Simulation summary

BaSrMgSbP in Cmc2$_{1}$, orthorhombic by r²SCAN+rVV10 -> rms displacement along one axis at 298 K (Ba) 0.111 Å, rms displacement along one axis at 298 K (Sr) 0.103 Å, rms displacement along one axis at 298 K (Mg) 0.106 Å, rms displacement along one axis at 298 K (Sb) 0.097 Å, rms displacement along one axis at 298 K (P) 0.103 Å